Simulation summary

zinc-blende ZnSe, vacancy-Li pair (V_Se–Li_Zn), trigonal C_3v center, charge q = +1
functional: PBEsol at r²SCAN's lattice
remark: the structure may be metastable in r2SCAN
average Li–Se bond length (3 bonds of the defect Li, 64-site supercell, single k-point): 2.423 Å